Simulation summary

Task: estimate the AM05 result for neutral interstitial gallium in Ga6As5Sb in Pmm2 (24-atom cell, from the pure elements) (remark: doubtful: it includes the strain energy of another functional's geometry).
Answer: E_f 2.1 eV

Task: estimate the DFT-PBEsol result for a neutral iron-on-niobium antisite defect (site 2 of 5) in Nb14WFe in P4/mmm (32-atom cell, from the pure elements).
Answer: E_f -0.1 eV

Q: What does DFT-r2SCAN give for a neutral Ca vacancy in Ca2Ir3Si in R-3m (24-atom cell, from the pure elements)?
A: The E_f is 3.1 eV.

Task: estimate the SOGGA11 result for a neutral vanadium-on-chromium antisite defect in TiV2Cr in P4/mmm (32-atom cell, from the pure elements) (remark: doubtful: it includes the strain energy of another functional's geometry).
Answer: E_f 0.3 eV

Q: What does r2SCAN+D3(BJ)-ATM give for a neutral selenium monovacancy (site 8 of 8) in ordered In0.625Ga0.375Se in Pm (32-atom cell, from the pure elements) (remark: doubtful: it includes the strain energy of another functional's geometry)?
A: The E_f is 2.4 eV.

Task: estimate the PET-OMat-S (machine-learned potential) result for a neutral antimony monovacancy (site 1 of 6) in InGa7As2Sb6 in P1 (32-atom cell, from the pure elements).
Answer: E_f 2.4 eV

Q: What does r2SCAN+SOC give for a neutral carbon monovacancy (next to 5 Hf and 1 Ta) in Hf5Ta2C7 in P-1 (28-atom cell, from the pure elements) (remark: doubtful: it includes the strain energy of another functional's geometry)?
A: The E_f is 1.6 eV.

Q: What does optPBE-vdW give for a neutral copper-on-arsenic antisite defect in CuGeAsSe in R3m (28-atom cell, from the pure elements) (remark: doubtful: it includes the strain energy of another functional's geometry)?
A: The E_f is 0.7 eV.

Task: estimate the SevenNet-l3i5 (machine-learned potential) result for a neutral ruthenium monovacancy (site 4 of 5) in Ru5Rh4Pt in Pm (40-atom cell, from the pure elements).
Answer: E_f 1.1 eV

Task: estimate the DFT-PBEsol result for a neutral N vacancy (site 3 of 3) in Sc6N5 in C2/m (33-atom cell, Sc-rich).
Answer: E_f 0.1 eV

Task: estimate the DFT-r2SCAN result for a neutral Mg vacancy (site 2 of 3) in Mg3Zr2Ga3 in Pmmm (32-atom cell, from the pure elements).
Answer: E_f 1.2 eV

Task: estimate the DFT-HSE06 result for a neutral arsenic monovacancy (4-fold site) in MoAs2 in Cmc21 (36-atom cell, As-rich) (remark: doubtful: it includes the strain energy of another functional's geometry).
Answer: E_f 3.4 eV

Q: What does MACE-MPA-0 (machine-learned potential) give for neutral oxygen at an interstitial site in Pd6Cu2Ge in P-62m (27-atom cell, from the pure elements) (remark: doubtful)?
A: The E_f is 0.2 eV.

Q: What does SevenNet-0 (machine-learned potential) give for a neutral lead monovacancy (site 3 of 3) in Pb5HgTe6 in C2/m (36-atom cell, from the pure elements) (remark: doubtful: the cell's symmetry or starting geometry may have kept it from a lower structure)?
A: The E_f is 1.1 eV.

Q: What does r2SCAN+SOC give for a neutral Ta-on-V antisite in TaNb4VC3 in P3m1 (36-atom cell, from the pure elements) (remark: doubtful: it includes the strain energy of another functional's geometry)?
A: The E_f is -0.4 eV.

Q: What does DFT-PBEsol give for a neutral sodium monovacancy in Na2LiRhH6 in Fm-3m (40-atom cell, from the pure elements)?
A: The E_f is 3.8 eV.

Q: What does DFT-r2SCAN give for a neutral Ga-on-Ir antisite (site 1 of 3) in Ir5GaAl4 in P4/mmm (40-atom cell, from the pure elements)?
A: The E_f is 2.9 eV.

Task: estimate the DFT-HSE06 result for a neutral chromium-on-cobalt antisite defect in Cr2Co in I4/mmm (27-atom cell, Co-rich) (remark: doubtful: it includes the strain energy of another functional's geometry).
Answer: E_f -0.2 eV

Task: estimate the DFT-r2SCAN result for a neutral indium monovacancy (next to 2 As and 2 P) in In5N2PAs2 in Imm2 (30-atom cell, from the pure elements).
Answer: E_f 3.6 eV

Q: What does DFT-PBEsol give for a neutral gallium-on-aluminum antisite defect (site 2 of 2) in InGa3Al2Sb6 in C2 (36-atom cell, from the pure elements)?
A: The E_f is 0.0 eV.

Q: What does DFT-HSE06 give for a neutral magnesium monovacancy (next to 1 S and 3 Te) in ordered MgS0.5Te0.5 in R3m (64-atom cell, from the pure elements) (remark: doubtful: it includes the strain energy of another functional's geometry)?
A: The E_f is 4.0 eV.

Q: What does DFT-HSE06 give for a neutral yttrium monovacancy in Y2Fe3Al in R-3m (24-atom cell, from the pure elements) (remark: doubtful: it includes the strain energy of another functional's geometry)?
A: The E_f is 1.5 eV.

Q: What does DFT-r2SCAN give for a neutral titanium-on-copper antisite defect (9-fold site) in MgTiCu4 in P4/mmm (24-atom cell, from the pure elements)?
A: The E_f is 0.8 eV.

Task: estimate the rev-vdW-DF2 result for a neutral sulfur monovacancy (site 6 of 10) in NbW4S10 in Cm (30-atom cell, from the pure elements) (remark: doubtful: it includes the strain energy of another functional's geometry).
Answer: E_f 3.4 eV